First-principles data

## β-Si3N4 (space group P63/m), C on Si's site, charge -1, spin 1/2, about C1 symmetry, nucleus: N with 2 Si at 1.62 to 1.63 Å, 2.43 Å from the atom with the most spin
r²SCAN on HSE06 geometries results
remark: this charge is never the stable one; in a test radical the isotropic part was over 25% off the all-electron value
isotropic ¹⁴N hyperfine coupling a: 22.1 MHz
axial ¹⁴N hyperfine coupling b (A∥ = a + 2b): 1.76 MHz

## gallium mononitride, H_i-Fe_Ga, charge +1, spin 5/2, about C3v symmetry, nucleus: N with 4 Ga at 2.01 to 2.08 Å and 1 Fe at 2.21 Å, 2.21 Å from the atom with the most spin
r²SCAN on HSE06 geometries results
remark: in a test radical the isotropic part was over 25% off the all-electron value
isotropic ¹⁴N hyperfine coupling a: 7.43 MHz
axial ¹⁴N hyperfine coupling b (A∥ = a + 2b): 1.01 MHz

## sinoite (disilicon dinitride oxide), H_i-B_Si, charge -1, spin 1/2, about C1 symmetry, nucleus: N with 3 Si at 1.71 to 1.74 Å, 2.59 Å from the atom with the most spin
DD-PBE0 on HSE06 geometries results
remark: this charge is never the stable one
isotropic ¹⁴N hyperfine coupling a: 5.08 MHz
axial ¹⁴N hyperfine coupling b (A∥ = a + 2b): 1.67 MHz
quadrupole coupling eQVzz/h of ¹⁴N: -2.28 MHz
net spin on the atom (in its Voronoi cell): 0.026 electrons

## m-hafnium(IV) oxide, N_O-N_O, charge +2, spin 1, on the O site with 3 Hf at a mean 2.08 Å and the O site with 3 Hf at a mean 2.08 Å, about C1 symmetry, nucleus: N with 1 N at 1.27 Å and 3 Hf at 2.26 to 2.35 Å, part of the defect, 1.27 Å from the atom with the most spin
r²SCAN on HSE06 geometries results
remark: in a test radical the isotropic part was over 25% off the all-electron value
isotropic ¹⁴N hyperfine coupling a: 19.0 MHz
axial ¹⁴N hyperfine coupling b (A∥ = a + 2b): -9.75 MHz

## h-boron nitride, point defect C_B, at the measured lattice, charge 0, spin 1/2, about C3v symmetry, nucleus: N with 3 B at 1.44 to 1.45 Å, 3.24 Å from the atom with the most spin
PBEsol on HSE06 geometries results
isotropic ¹⁴N hyperfine coupling a: 0.71 MHz
axial ¹⁴N hyperfine coupling b (A∥ = a + 2b): 0.12 MHz
quadrupole coupling eQVzz/h of ¹⁴N: 0.16 MHz
net spin on the atom (in its Voronoi cell): 0.004 electrons

## elemental silicon, Zn_Si-N_Si, charge 0, spin 1/2, about Cs symmetry, nucleus: N with 3 Si at 1.90 Å, part of the defect, 4.1 Å from the atom with the most spin
r²SCAN on HSE06 geometries results
remark: in a test radical the isotropic part was over 25% off the all-electron value
isotropic ¹⁴N hyperfine coupling a: 0.29 MHz
axial ¹⁴N hyperfine coupling b (A∥ = a + 2b): 0.45 MHz

## β-gallium sesquioxide (space group C2/m, No. 12), H_i-N_O, charge +1, spin 1/2, on the O site with 3 Ga at a mean 1.87 Å, about C1 symmetry, nucleus: N with 3 Ga at 1.87 to 1.96 Å, part of the defect and with the most spin
DD-PBE0 on HSE06 geometries results
remark: this charge is never the stable one
isotropic ¹⁴N hyperfine coupling a: 34.3 MHz
axial ¹⁴N hyperfine coupling b (A∥ = a + 2b): 41.5 MHz
quadrupole coupling eQVzz/h of ¹⁴N: 4.20 MHz
net spin on the atom (in its Voronoi cell): 0.889 electrons

## aluminium nitride, point defect Al_i, charge +2, spin 1/2, about C3v symmetry, nucleus: N with 5 Al at 1.83 to 2.21 Å, 1.83 Å from the atom with the most spin, mean of 3 alike
r²SCAN on HSE06 geometries results
remark: this charge is never the stable one; in a test radical the isotropic part was over 25% off the all-electron value
isotropic ¹⁴N hyperfine coupling a: 17.6 MHz
axial ¹⁴N hyperfine coupling b (A∥ = a + 2b): 1.56 MHz

## InGaZnO4 (space group P2/m), Al on Zn's site next to N on O's site, Ga and Zn ordered in rows, charge +1, spin 1/2, on the O site with 2 Ga and 2 Zn at a mean 2.03 Å, about Cs symmetry, nucleus: N with 1 Al at 1.91 Å and 2 Ga at 1.96 to 1.97 Å, part of the defect and with the most spin
HSE06 results
isotropic ¹⁴N hyperfine coupling a: 30.8 MHz
axial ¹⁴N hyperfine coupling b (A∥ = a + 2b): 39.4 MHz
quadrupole coupling eQVzz/h of ¹⁴N: 4.50 MHz
field-gradient asymmetry η: 0.27
net spin on the atom (in its Voronoi cell): 0.844 electrons
net s spin on the atom (in its PAW sphere): 0.022 electrons